{"formula": "Cu27Se16 (copper selenide)", "sg": "Pmm2", "case": "element: Cu, temperature: 600, vacancies: 0", "xc": "PET-MAD corrected by r²SCAN, by classical dynamics", "remark": "from simulated cells that differ widely", "log tracer diffusion coefficient of Cu (or its upper limit) at 600 K in the perfect crystal [log₁₀ of cm²/s]": -4.99, "activation energy of Cu's diffusion in the perfect crystal, in dynamics under a potential corrected by DFT [eV]": 0.20}
{"formula": "Cu2ZnGeSe2S2", "sg": "Pmn2_1", "xc": "PET-MAD corrected by r²SCAN, by classical dynamics", "remark": "an upper limit", "log tracer diffusion coefficient of Cu (or its upper limit) at 600 K in the perfect crystal [log₁₀ of cm²/s]": -8.36, "log10 of Cu's ionic conductivity (or its upper limit) at 600 K in the perfect crystal, in dynamics under a potential corrected by DFT [S/cm]": -3.78}
{"formula": "Cu5SeS2", "sg": "Cmc21", "case": "element: Cu, temperature: 600, vacancies: 0", "xc": "PET-MAD corrected by r²SCAN, by classical dynamics", "log tracer diffusion coefficient of Cu (or its upper limit) at 600 K in the perfect crystal [log₁₀ of cm²/s]": -5.13, "activation energy of Cu's diffusion in the perfect crystal, in dynamics under a potential corrected by DFT [eV]": 0.22}
{"formula": "NaCu5S3 (sodium copper sulfide)", "sg": "P6_322", "case": "element: Cu, temperature: 600, vacancies: 0", "xc": "PET-MAD corrected by r²SCAN, by classical dynamics", "remark": "an upper limit", "log tracer diffusion coefficient of Cu (or its upper limit) at 600 K in the perfect crystal [log₁₀ of cm²/s]": -7.47}
{"formula": "Cu3B7O12", "sg": "F-43c", "case": "element: Cu, temperature: 600, vacancies: 0", "xc": "PET-MAD corrected by r²SCAN+U, by classical dynamics", "remark": "an upper limit", "log tracer diffusion coefficient of Cu (or its upper limit) at 600 K in the perfect crystal [log₁₀ of cm²/s]": -7.29, "log10 of Cu's ionic conductivity (or its upper limit) at 600 K in the perfect crystal, in dynamics under a potential corrected by DFT [S/cm]": -2.70}
{"formula": "CuIn2AsS2", "sg": "I-4m2", "xc": "PET-MAD corrected by r²SCAN, by classical dynamics", "remark": "an upper limit", "log tracer diffusion coefficient of Cu (or its upper limit) at 600 K in the perfect crystal [log₁₀ of cm²/s]": -8.20}
{"formula": "3R beta-cuprous thiocyanate", "xc": "PET-MAD corrected by r²SCAN, by classical dynamics", "remark": "an upper limit", "log tracer diffusion coefficient of Cu (or its upper limit) at 600 K in the perfect crystal [log₁₀ of cm²/s]": -7.32, "log10 of Cu's ionic conductivity (or its upper limit) at 600 K in the perfect crystal, in dynamics under a potential corrected by DFT [S/cm]": -2.67}
{"formula": "Cu29Se16 (copper selenide)", "sg": "Pm", "case": "element: Cu, temperature: 600, vacancies: 0", "xc": "PET-MAD corrected by r²SCAN, by classical dynamics", "log tracer diffusion coefficient of Cu (or its upper limit) at 600 K in the perfect crystal [log₁₀ of cm²/s]": -4.98, "activation energy of Cu's diffusion in the perfect crystal, in dynamics under a potential corrected by DFT [eV]": 0.20}